Calculated properties

C-doped (11-24)[1-100] symmetric tilt GB in hcp Ru, solute concentration at the boundary of 1 atom/0.65 nm² by DFT (PBEsol) (remark: only its sign in r2SCAN was checked against measurements) => Rice-Wang strengthening energy per solute atom (positive = strengthening, negative = embrittling), solute in its most stable site on either fracture surface -0.38 eV